Formula, Space group, System, Theory, Result
(001)-oriented tetragonal Mn2GaSb surface, "P4/nmm, tetragonal", -, r2SCAN meta-GGA, surface energy γ 0.07 J/m²
hexagonal HfMn6Ge6, "P6/mmm, hexagonal", -, r2SCAN meta-GGA, cell volume per atom 14.0 A^3/atom
MgNi2Pd9Te2, C2/m, -, r2SCAN meta-GGA, volumetric mass density 9.94 g/cm3; energy above the lowest-energy combination of other phases 55 meV per atom; cohesion energy 4.01 eV/atom; D(EF) 0.54 per eV per atom
Li3YMn2Zr2N6, Cm, -, r2SCAN meta-GGA, compression modulus 140 GPa
triclinic Au2SbSe3, "P1, triclinic", -, r2SCAN+rVV10, formation enthalpy -0.09 eV/atom
MnAlO2(BO3), P21/c, -, r2SCAN+U, cell volume per atom 8.4 A^3/atom
SrAgTiNbO6, I-4, -, r2SCAN meta-GGA, formation enthalpy -2.75 eV/atom
monoclinic ZrSn2O4, "C2/m, monoclinic", -, r2SCAN+rVV10, volumetric mass density 5.66 g/cm3; energy above the lowest-energy combination of other phases 116 meV per atom; cohesion energy 5.82 eV/atom
monoclinic ZrWSe4, "P2_1/m, monoclinic", -, r2SCAN+rVV10, magnetic moment 0.00 μ_B/atom
rhombohedral Ba2V3(PF6)F18, "R3m, rhombohedral", -, HSE06 hybrid DFT, magnetic moment 0.00 μ_B/atom
cubic Co3Tl4In3, "Im-3m, cubic", -, r2SCAN meta-GGA, cell volume per atom 21.5 A^3/atom
rhombohedral La4GdO7, "R-3m, rhombohedral", -, r2SCAN meta-GGA, compression modulus 120 GPa
tetragonal ZrRu2O6, "P4_2/mnm, tetragonal", -, r2SCAN meta-GGA, volumetric mass density 6.32 g/cm3; energy above the lowest-energy combination of other phases 88 meV per atom; cohesion energy 5.88 eV/atom
tetragonal YRh2Si2, "P4/nmm, tetragonal", non-spin-polarized, r2SCAN meta-GGA, formation enthalpy -1.13 eV/atom
orthorhombic V4O9(OH), "Aem2, orthorhombic", -, r2SCAN+U, compression modulus 56 GPa
rhombohedral ScSiTe3, "R-3, rhombohedral", -, HSE06 hybrid DFT, theoretical smallest direct gap 1.76 eV